When the reaction MoCp(CO)2(NO)* → Mo(CO)2(NO)* + (Cp)* on Mo(321) precovered with 1.8 (Cp) per nm² (cell cross-section 1.67 nm^2) is calculated with harmonic transition-state theory on RPBE//rev-vdW-DF2 (remark: the barrier may be far too high, as the path may not begin at the reactant's lowest pose; may be too fast, as any rise to the separated fragments isn't counted), the log10 of the reaction probability per collision from the gas (300 °C, if the layer doesn't block it) is -6.2.
When the reaction Rh(cod)(Cp)* → Rh(Cp)* + cod* on Rh(111) precovered with 5.7 NH per nm² (1.57 nm² cell, cod: 1,5-cyclooctadiene) is calculated with harmonic transition-state theory on RPBE//rev-vdW-DF2 (remark: DFT didn't follow the whole path; may be too fast, as any rise to the separated fragments isn't counted), the log10 of the reaction probability per collision from the gas (300 °C, if the layer doesn't block it) is -32.3.
We ran harmonic transition-state theory on RPBE//rev-vdW-DF2 on the reaction BH2F* → BHF* + H* on Ru(0001) (remark: a reactant or product has no intact minimum) and found that its log10 of the reaction probability per collision from the gas (300 °C) is 0.0.